Calculated properties

Formula; Symmetry; System; Method; Remark; Surface energy per unit area [J/m^2]
MoTa3; Pmma, #51; (100) slab, film thickness 6.9 Å; optPBE-vdW; doubtful: it includes the strain energy of another functional's geometry; 2.63
Ag5Al2; R-3m; (10-11) surface, 7.5 Å film; SevenNet-0 (machine-learned potential); doubtful: the cells may differ in a second way, such as a distortion that only some of them made, so their differences needn't come from the stated change; 0.79
InGa3N2Sb2; R3m; (11-20) surface, 3.8 Å film; PET-MAD-S 1.6 (machine-learned potential); -; 0.12
Ag3Pd; P63/mmc, #194; (0001) slab, film thickness 11.6 Å; EAM (force field); -; 1.03
Sn2PdLa; Cmcm, #63; (001) slab, film thickness 6.9 Å; r2SCAN; -; 0.91
MgRbSb; P4/nmm, #129; (100) slab, film thickness 21.8 Å; WC; doubtful: it includes the strain energy of another functional's geometry; 0.47
NiTi2; Cmcm, #63; (010) slab, film thickness 8.6 Å; SevenNet-0 (machine-learned potential); -; 1.74
CaLi2I4; C2/m, #12; (110) slab, film thickness 8.6 Å; PBEsol; -; 0.19
PdAgO2; P2/m; (001) surface, 19.6 Å film; MACE-MPA-0+D3(BJ) (machine-learned potential); -; 0.96
Zn5Cu4Ag; P4/mmm, #123; (110) slab, film thickness 4.0 Å; r2SCAN; -; 1.23
Ir5Pt; Cmmm; (100) surface, 3.8 Å film; HSEsol; doubtful: it includes the strain energy of another functional's geometry; 3.31
AlRu4Ta3; R-3m, #166; (11-20) slab, film thickness 10.9 Å; MACE-MPA-0 (machine-learned potential); -; 2.05
CuPSe; Pnma, #62; (001) slab, film thickness 8.0 Å; r2SCAN; -; 1.10
InPtMg; F-43m, #216; (110) slab, film thickness 13.4 Å; PBEsol; -; 1.03
Co2Pt3Ni; P-3m1; (0001) surface, 6.4 Å film; PBEsol+SOC; doubtful: it includes the strain energy of another functional's geometry; 1.50
KGaH2; Cmcm; (001) surface, 4.5 Å film; r²SCAN+D3(BJ)-ATM+SOC; doubtful: it includes the strain energy of another functional's geometry; 0.49